| compound | case | functional | shortest bond from adsorbate C to surface Ti [Å] |
|---|---|---|---|
| clean TiN(100) with adsorbed CF2 | coverage 0.86 per nm², intact | rev-vdW-DF2 | 2.12 |